- Co1 Li4 Mn1 O6 [C2]: r2SCAN+U unsigned quadrupole coupling constant (QCC) of Mn 11.6 MHz, highest Mn NQR frequency 3.45 MHz
- SrMg2GaSi [I4mm]: DFT-r2SCAN unsigned quadrupole coupling constant (QCC) of Mg 3.71 MHz, highest Mg NQR frequency 1.08 MHz, Ga-site Vzz -1.33 ×10²¹ V/m², asymmetry parameter η of the Ga EFG tensor 0.00, unsigned quadrupole coupling constant (QCC) of Ga 5.51 MHz, highest Ga NQR frequency 2.75 MHz